{"compound": "hexagonal yttria", "space_group": "P3̄m1", "system": "O-site P (PO) (6-fold site), 1 of 27 replaced", "method": "r²SCAN", "net μ_spin per cell [μB]": 1, "maximum spin magnetic moment on a single atom [μB]": 0.559}
{"compound": "Sr2HgO2Br2", "space_group": "C2/m", "system": "neutral Sr vacancy, 28-atom cell", "method": "r²SCAN", "net μ_spin per cell [μB]": 2, "maximum spin magnetic moment on a single atom [μB]": 0.618}
{"compound": "Cu₄Ti₃", "space_group": "I4/mmm", "system": "Ti-site W (WTi) (10-fold site), 1 of 15 replaced", "method": "HSE", "remark": "doubtful", "net μ_spin per cell [μB]": 1.332}
{"compound": "Ba₃O₉Ru₂Zr", "space_group": "P6₃/mmc", "system": "Ru-site Mo (MoRu), 1 of 4 replaced", "method": "PBEsol+U", "remark": "doubtful: a missing or small moment may come from starting with too little spin, or none", "net μ_spin per cell [μB]": 0.010, "maximum spin magnetic moment on a single atom [μB]": 0.006}
{"compound": "Al₃GaInN₅", "space_group": "Imm2", "system": "neutral Al vacancy (VAl) (site 2 of 3), 50-atom simulation cell", "method": "r²SCAN", "net μ_spin per cell [μB]": 3, "maximum spin magnetic moment on a single atom [μB]": 0.542}
{"compound": "Hf₂S₄Se₂Sn", "space_group": "P3̄m1", "system": "Se-site P (PSe), 1 of 8 replaced", "method": "r²SCAN+D3(BJ)", "remark": "doubtful: the moment doesn't fit the electron count, so bands are partly filled on this k-mesh", "net μ_spin per cell [μB]": 0.778, "maximum spin magnetic moment on a single atom [μB]": 0.212}
{"compound": "Zr2Ge3SiN8", "space_group": "R3m", "system": "Sb substituting for Si, 1 in 4", "method": "r²SCAN", "net μ_spin per cell [μB]": 0.998, "maximum spin magnetic moment on a single atom [μB]": 0.280}
{"compound": "Al₄MgO₇", "space_group": "C2/c", "system": "neutral Mg vacancy (VMg), 48-atom simulation cell", "method": "r²SCAN+D3(BJ)-ATM", "net μ_spin per cell [μB]": 2, "maximum spin magnetic moment on a single atom [μB]": 0.646}
{"compound": "Fr₂O₄TaTl", "space_group": "Imm2", "system": "neutral Tl on the Ta site (TlTa), 32-atom simulation cell", "method": "r²SCAN+D3(BJ)-ATM", "net μ_spin per cell [μB]": 2, "maximum spin magnetic moment on a single atom [μB]": 0.449}
{"compound": "AgF₆Fr₂Ga", "space_group": "Fm3̄m", "system": "Ga-site Pb (PbGa), 1 of 4 replaced", "method": "r²SCAN", "remark": "doubtful: the moment doesn't fit the electron count, so bands are partly filled on this k-mesh", "net μ_spin per cell [μB]": 0.750, "maximum spin magnetic moment on a single atom [μB]": 0.104}
{"compound": "As₃Sb₂TeY₆", "space_group": "P1̄", "system": "Sb-site Mo (MoSb), 1 of 6 replaced", "method": "GGA-PBEsol", "remark": "doubtful", "net μ_spin per cell [μB]": 0.842}
{"compound": "kesterite copper zinc germanium sulfide", "system": "Zn-site Ti (TiZn), 1 of 4 replaced", "method": "r²SCAN+D3(BJ)-ATM", "net μ_spin per cell [μB]": 2, "maximum spin magnetic moment on a single atom [μB]": 1.287}
{"compound": "Ga₂InSe₂Te", "space_group": "P3m1", "system": "neutral Ga vacancy (VGa) (next to 1 In and 3 Se), 48-atom simulation cell", "method": "MS0", "remark": "doubtful", "net μ_spin per cell [μB]": 0.957}
{"compound": "aluminum oxide (Al₂O₃)", "space_group": "Cm", "system": "neutral Al vacancy (VAl), 30-atom simulation cell", "method": "LAK", "net μ_spin per cell [μB]": 3, "maximum spin magnetic moment on a single atom [μB]": 0.804}
{"compound": "MgCoF5", "space_group": "C2/c", "system": "neutral Co vacancy, 28-atom cell", "method": "GGA-PBEsol", "remark": "not the ground state", "net μ_spin per cell [μB]": 15, "maximum spin magnetic moment on a single atom [μB]": 3.241}
{"compound": "Ba₂Na₂O₂S₄U", "space_group": "P1̄", "system": "Na-site Cd (CdNa), 25% Cd substitution", "method": "GGA-PBEsol", "net μ_spin per cell [μB]": 1, "maximum spin magnetic moment on a single atom [μB]": 0.483}
{"compound": "ZnO2", "space_group": "Pa-3", "system": "In substituting for Zn, 1 in 16", "method": "GGA-PBEsol", "net μ_spin per cell [μB]": 1, "maximum spin magnetic moment on a single atom [μB]": 0.431}
{"compound": "SSeSi", "space_group": "P1̄", "system": "S-site Cl (ClS), 1 of 12 replaced", "method": "rVV10", "net μ_spin per cell [μB]": 1, "maximum spin magnetic moment on a single atom [μB]": 0.248}
{"compound": "alpha-lead(II) oxide", "space_group": "P4/nmm", "system": "Pb-site Ag (AgPb), 6.25% Ag substitution", "method": "PBEsol+D3", "net μ_spin per cell [μB]": 0.999, "maximum spin magnetic moment on a single atom [μB]": 0.376}
{"compound": "Ca5Se4Te", "space_group": "I4/m", "system": "neutral H interstitial, 30-atom cell", "method": "SCAN+rVV10", "net μ_spin per cell [μB]": 1, "maximum spin magnetic moment on a single atom [μB]": 0.226}
{"compound": "LaCrP2O8", "space_group": "P-3", "system": "Ge substituting for P, 1 in 6", "method": "r²SCAN+rVV10", "net μ_spin per cell [μB]": 8, "maximum spin magnetic moment on a single atom [μB]": 2.340}
{"compound": "paratellurite (tellurium dioxide)", "system": "Te-site Ag (AgTe), 1 of 16 replaced", "method": "r²SCAN", "net μ_spin per cell [μB]": 1, "maximum spin magnetic moment on a single atom [μB]": 0.107}
{"compound": "anti-ThCr2Si2-type BiLa₂O₂", "system": "La-site Ce (CeLa), 10% Ce substitution", "method": "GGA-PBEsol", "net μ_spin per cell [μB]": 0.084, "maximum spin magnetic moment on a single atom [μB]": 0.081}
{"compound": "As₂BaO₈Ti", "space_group": "C2/m", "system": "As-site Ge (GeAs), 1 of 8 replaced", "method": "N12", "net μ_spin per cell [μB]": 1.001, "maximum spin magnetic moment on a single atom [μB]": 0.657}
{"compound": "Al₅As₆In₂Sb", "space_group": "R3m", "system": "As-site Si (SiAs) (site 3 of 6), 16.7% Si substitution", "method": "r²SCAN+D3(BJ)", "remark": "doubtful", "net μ_spin per cell [μB]": 0.102, "maximum spin magnetic moment on a single atom [μB]": 0.059}
{"compound": "lead(II,IV) oxide (Pb₃O₄)", "space_group": "P4₂/mbc", "system": "Pb-site Cr (CrPb) (6-fold site), 1 of 12 replaced", "method": "DFT-LDA", "net μ_spin per cell [μB]": 2, "maximum spin magnetic moment on a single atom [μB]": 1.877}
{"compound": "CdKNaS₄Sn", "space_group": "I4̄", "system": "Cd-site Au (AuCd), 1 of 4 replaced", "method": "vdW-DF-cx", "net μ_spin per cell [μB]": 1, "maximum spin magnetic moment on a single atom [μB]": 0.286}
{"compound": "C₂N₄SrZn", "space_group": "P2₁/m", "system": "neutral Sr vacancy (VSr), 32-atom simulation cell", "method": "rVV10", "remark": "doubtful", "net μ_spin per cell [μB]": 0.444, "maximum spin magnetic moment on a single atom [μB]": 0.093}
{"compound": "15R-zinc sulphide", "system": "S-site C (CS) (site 4 of 5), 20% C substitution", "method": "LDA+U", "remark": "doubtful: the moment doesn't fit the electron count, so bands are partly filled on this k-mesh", "net μ_spin per cell [μB]": 0.561, "maximum spin magnetic moment on a single atom [μB]": 0.173}
{"compound": "As₂Cs₂Ge", "space_group": "Ibam", "system": "As-site Te (TeAs), 1 of 12 replaced", "method": "r²SCAN", "net μ_spin per cell [μB]": 1, "maximum spin magnetic moment on a single atom [μB]": 0.114}
{"compound": "Ca2TiO4", "space_group": "Fddd", "system": "neutral Ti vacancy, 28-atom cell", "method": "DFT-LDA", "remark": "doubtful: the run may have ended in a false, metastable or unconverged electronic or spin state", "net μ_spin per cell [μB]": 4, "maximum spin magnetic moment on a single atom [μB]": 0.989}
{"compound": "Mg4STe3", "space_group": "Pmm2", "system": "P substituting for S, 1 in 4", "method": "r²SCAN", "net μ_spin per cell [μB]": 1, "maximum spin magnetic moment on a single atom [μB]": 0.482}